DFT results

According to DFT-r2SCAN, the F(S)–Se(S) center in molybdenite (MoS2) (space group P6_3/mmc) (2H polytype, at the measured lattice, charge +1, atom: Se with 3 Mo at 2.51 to 2.53 Å, 6 S at 3.15 to 3.24 Å and 1 F at 3.18 Å, part of the defect) has a ground-state Bader charge of Se of -0.40 e. At the DFT-r2SCAN level, N on Se's site next to Ta on W's site in 2H-WSe2 (space group P63/mmc) (2H polytype, at the measured lattice, charge 0) shows a mean Bader charge on 2 Se atoms at 4.2 Å from the defect centre of -0.55 e and a QTAIM charge of a single W atom 4.2 Å away from the defect centre of 1.10 e.